Calculated properties

1. the reaction C2H5* → C2H4* + H* on Ru(10-11): RPBE//rev-vdW-DF2 barrier height from the adsorbed reactant to the transition state 0.36 eV